First-principles data

PbHgSn2Se4 (Pmmm) was studied in LDA, where its ΔH$_f$ equals -0.4 eV atom⁻¹.
Within HSE, cubic Ta$_2$MoAu (No. 225) is found to have a ΔH$_f$ of 0.0 eV atom⁻¹.
Within LAK, orthorhombic AlH$_3$ (No. 71) (remark: doubtful: it includes the strain energy of another functional's geometry) is found to have a ΔH$_f$ of -0.1 eV atom⁻¹. As measured, AlH3 (R-3c) has a formation enthalpy of -12 kJ/mol (298 K, calorimetry).
orthorhombic TiMoSi$_2$ (No. 25) was studied in r²SCAN, where its ΔH$_f$ equals -0.4 eV atom⁻¹.